Simulation summary

| compound | case | functional | remark | ionization energy [eV] |
|---|---|---|---|---|
| GaS | 2D sheet, uniaxially strained in-plane by +1.5%, normal to a shortest lattice vector, remaining dimensions unchanged | PBE+SOC | - | 6.2 |
| ZrSSe | 2D sheet | HSE06@PBE | doubtful | 6.3 |
| Ge₂NCl | 2D sheet, +2% in-plane biaxial strain | LDA | - | 5.0 |
| BiSbIBr₅ | 2D sheet, +1.5% in-plane biaxial strain | HSE06@PBE | doubtful | 7.3 |
| BiTeI | 2D sheet, +0.75% in-plane biaxial strain | HSE06@PBE | doubtful | 6.0 |
| ordered HfSe₀.₇₅S₁.₂₅ | 2D sheet, +1.2% in-plane biaxial strain | HSE06@PBE | - | 6.4 |
| CoIrCl₆ | 2D sheet, +0.75% in-plane biaxial strain | HSE03 | - | 7.3 |
| PbSe | 2D sheet, -1% in-plane biaxial strain | LDA | - | 4.5 |
| PtSe₂ | 2D sheet | GGA-PBE | - | 5.7 |
| HSnPO₃ | 2D sheet, uniaxial strain of +0.75% in the sheet plane, transverse to the shortest primitive vector | r²SCAN | - | 6.4 |
| TiSn2S6 | sheet, +0.75% biaxial strain in its plane | GGA-PBE | - | 6.5 |
| GeBiSbTe₄ | 2D sheet, uniaxial strain εxx = +3%, x ∥ shortest lattice vector | WC | doubtful | 5.2 |